Q: What does HSE06 give for MoN2 (P63/mmc) (+1.2% uniaxial strain along [11-20])?
A: The calculated smallest direct gap is 1.537 eV.

Q: What does HSE06 give for trigonal LaLuCN2O2 (P3m1, #156)?
A: The calculated smallest direct gap is 5.134 eV.

Task: estimate the GW (G0W0 from r²SCAN) result for ZnO (P63mc) (+1% biaxial strain in the (11-20) plane).
Answer: calculated smallest direct gap 2.173 eV
When unstrained ZnO (wurtzite, P63mc) is measured, the band gap is 3.37 eV (bulk).

Task: estimate the PBE0 result for rhombohedral Ca2BN2Br (R-3m, #166).
Answer: calculated smallest direct gap 5.168 eV

Task: estimate the TASK result for monoclinic bismuth telluride (C2/m, #12).
Answer: calculated smallest direct gap 0.942 eV
Experiment gives Bi2Te3 (R-3m) a smallest direct gap of 0.18 eV.

Task: estimate the HSE06 result for rhombohedral Ca3Zn3BiSb2H3 (R3, #146).
Answer: calculated smallest direct gap 2.080 eV

Q: What does TASK give for orthorhombic sodium tetrachlorozincate (Cmmm, #65)?
A: The calculated smallest direct gap is 6.380 eV.

Q: What does DSH give for trigonal ZrSiC2 (P3m1, #156) (under 2.5 GPa)?
A: The calculated smallest direct gap is 1.388 eV.

Q: What does HISS+SOC give for triclinic Mg5CdS2Se4 (P1, #1)?
A: The calculated smallest direct gap is 3.790 eV and the hole mass (harmonic mean over directions) is 0.564 m_e.

Q: What does HSEsol give for rock-salt sodium fluoride ((111) plane strained biaxially by +3%)?
A: The calculated smallest direct gap is 8.243 eV.
As measured, unstrained NaF (Fm-3m) has a band gap of 11.5 eV (approximate value).

Task: estimate the PBEsol result for monoclinic Rb2HfF4Cl2 (C2/m, #12).
Answer: calculated smallest direct gap 5.804 eV

Q: What does GW (G0W0 from HSE06) give for 1T-tin diselenide (P-3m1, #164) (+1.5% strain applied along the [1-100] axis)?
A: The calculated smallest direct gap is 1.968 eV.
Experiment gives unstrained SnSe2 (CdI2 type (C6), P-3m1) a smallest direct gap of 1.62 eV (direct transition, optical absorption).